Simulation summary

formula, space group, system, theory, remark, result
orthorhombic FePd2Ni5, Pbam, "neutral Ni-on-Fe antisite, 32-atom cell", HSE06, -, largest spin moment on one atom 3.571 μB
(001)-oriented monoclinic Y2Ta2C3 surface, C2/m, 16.3 Å film, LDA, -, work function 4.06 eV
(010)-oriented monoclinic Au6Ag5Ge surface, C2/m, 8.6 Å film, MACE-MPA-0 (machine-learned potential), -, surface energy 0.81 J/m2
(100)-oriented monoclinic CoAuCu4Sn6 surface, C2/m, 6.2 Å film, HSE12, -, density of states within about 0.2 eV of the Fermi level 0.334 states/eV per atom
rhombohedral ordered Cd0.875Hg0.125S0.875Se0.125, R3m, "neutral Cd vacancy (site 7 of 7), 48-atom cell, from the pure elements", LDA, doubtful: it includes the strain energy of another functional's geometry, defect formation energy 4.16 eV
rhombohedral ScHCl, R-3m, "Bi on the Sc site, 1 in 8", r2SCAN+D3(BJ), -, density of states within about 0.4 eV of the Fermi level 0.162 states/eV per atom
cubic Pt7Al, Fm-3m, "neutral Pt vacancy (next to 12 Pt), 32-atom cell, Al-rich", PBEsol, -, defect formation energy 1.05 eV
Nb2Mo, I4/mmm, "(100) surface, 8.0 Å film", r2SCAN+rVV10, -, density of states within about 0.2 eV of the Fermi level 0.940 states/eV per atom
monoclinic NbPt3, P21/m, "Bi on the Nb site (site 2 of 2), 1 in 8", GAM, -, density of states within about 0.4 eV of the Fermi level 0.571 states/eV per atom
hexagonal Mg3La3Pt2Pd, P-62m, -, PBEsol, -, elastic constant C33 109.5 GPa; elastic constant C44 35.99 GPa; Poisson's ratio (Hill average) 0.337; longitudinal speed of sound in a polycrystal 3.752 km/s; transverse speed of sound in a polycrystal 1.861 km/s; elastic Debye temperature 219.1 K
Ba2AuCu, R3m, "(11-20) surface, 4.5 Å film", r2SCAN+D4, -, density of states within about 0.2 eV of the Fermi level 0.485 states/eV per atom
MgHg2Se3, Imm2, "(100) surface, 8.6 Å film", PBEsol, -, calculated smallest direct gap 1.118 eV